1. V2CrMn (space group Fm-3m), (110) surface, 6.1 Å film: hybrid DFT (HSE06) theoretical band gap 0.00 eV
2. I2S2Zr (space group P-1), sheet, 1 layer: HISS theoretical band gap 2.78 eV
3. VMo5 (space group Cmmm), (100) surface, 4.4 Å film: DFT (r2SCAN) theoretical band gap 0.00 eV
4. Ta5W (space group P4/mmm), (110) surface, 6.9 Å film: DFT (r2SCAN) theoretical band gap 0.00 eV
5. Lu4O9Sr3 (space group R32): DD-r2SCANH theoretical band gap 5.67 eV
6. NZnZr2(11-20) surface (space group R-3m), 4.9 Å film: HISS+SOC theoretical band gap 0.00 eV
7. MgS2Zn(1 0 0) surface (space group Pnma), 9.4 Å film: DFT (r2SCAN) theoretical band gap 2.80 eV
8. Ca2Fe2Ge2N(0 1 0) surface (space group C2/m), 3.9 Å film: hybrid DFT (HSE06) theoretical band gap 0.00 eV
9. Hf2N4Zr (space group Cmcm): mTASK theoretical band gap 0.62 eV
10. CrLiSe2, (11-20) film, about 7 Å thick ({110} on the underlying cubic axes), with Na for the outermost Li: hybrid DFT (HSE06) (remark: doubtful) theoretical band gap 0.55 eV
11. Ni7Pd5 (space group Cmmm): hybrid DFT (HSE06) theoretical band gap 0.00 eV
12. PdTa3(1 0 0) surface (space group Cmmm), 5.2 Å film: HSE12s theoretical band gap 0.00 eV
13. CdNaS3Sb (space group C2/c): HISS theoretical band gap 2.97 eV
14. Sr3Au2Pb4 (space group C2/m): hybrid DFT (HSE06) theoretical band gap 0.00 eV
15. Cu2PdPt (space group Fm-3m): HISS+SOC theoretical band gap 0.00 eV
16. AsCu2NiS4(1 0 0) surface (space group I-42m), 10.4 Å film: HISS (remark: doubtful) theoretical band gap 0.37 eV
17. TmH3 (space group P63/mmc), (0001) surface, 12.8 Å film: DFT (PBEsol) theoretical band gap 0.00 eV
18. NiAl2 (space group I4/mmm): hybrid DFT (HSE06) theoretical band gap 0.00 eV
19. Au2BiK4P (space group Amm2): r2SCAN0 theoretical band gap 2.32 eV
20. NiRuW2(1 0 0) surface (space group I4/mmm), 3.8 Å film: hybrid DFT (HSE06) theoretical band gap 0.00 eV
21. Au4Cu2Zn3 (space group C2/m), (010) surface, 3.8 Å film: hybrid DFT (HSE06) theoretical band gap 0.00 eV
22. TiRhAs (space group P-62m), (10-10) surface, 11.1 Å film: DFT (r2SCAN) theoretical band gap 0.00 eV
23. HfZrMo (space group I4mm), (100) surface, 6.7 Å film: HSEsol theoretical band gap 0.00 eV
24. BiGaSe2Te (space group P3m1): DFT (LDA) theoretical band gap 0.00 eV
25. RbK5As2 (space group P3m1), (11-20) surface, 5.8 Å film: GW (G₀W₀@r2SCAN) theoretical band gap 0.68 eV
26. GeS2 (space group Fdd2), (010) surface, 20.7 Å film: hybrid DFT (HSE06) theoretical band gap 2.73 eV [lab value: bulk GeS2 (amorphous, glass): optical gap 3.2 eV (approximate)]
27. CoPtNi3 (space group R3m): DFT (LDA) theoretical band gap 0.00 eV
28. ZrTi2Se6 (space group C2/m), sheet, 1 layer: rVV10 theoretical band gap 0.00 eV
29. P2Ru2Tb (space group I4/mmm): hybrid DFT (HSE06) theoretical band gap 0.00 eV
30. C5Ta2WZr2 (space group C2/m): hybrid DFT (HSE06) theoretical band gap 0.00 eV
31. BaGeMg (space group Pnma): hybrid DFT (HSE06) theoretical band gap 0.39 eV
32. Al3As3GaP (space group Cm): r2SCAN0 theoretical band gap 2.83 eV